Simulation summary

crystal & system & theory & remark & result \\
\hline
Pca2_1 ZrO2 (110) slab in vacuum (8 cation layers) & polar axis c, with 2 × (O replaced by 2 F) on each face per 37 Å² cell & r2SCAN+rVV10 & not checked against measurements; the k-mesh can miss a band edge & E_ea relative to the bulk conduction-band edge (mean of both sides) 5.11 eV \\
Pca2_1 Hf0.5Zr0.5O2 (001) slab in vacuum (6 cation layers) & polar axis c, Hf and Zr in alternate planes, 1×2 cell, with 1 × (OH⁻ added on the positive face and H⁺ added on the negative face) per 53 Å² cell & one-shot HSE06 on r2SCAN+rVV10 orbitals and geometries & not checked against measurements; sensitive to the arrangement of H; the k-mesh can miss a band edge & electron affinity (EA) based on the bulk conduction band edge, on the face with positive polarisation charge 2.99 eV; electron affinity from the bulk CBM at the negative polar surface 1.95 eV \\
Pca2_1 HfO2 (011) slab in vacuum (4 cation layers) & polar axis c, with 1 × (OH⁻ added on the positive face and H⁺ added on the negative face) per 37 Å² cell & one-shot HSE06 on r2SCAN+rVV10 orbitals and geometries & not checked against measurements; sensitive to the arrangement of H; the k-mesh can miss a band edge & electron affinity (EA) based on the bulk conduction band edge, on the face with positive polarisation charge 1.84 eV; electron affinity from the bulk CBM at the negative polar surface 0.68 eV \\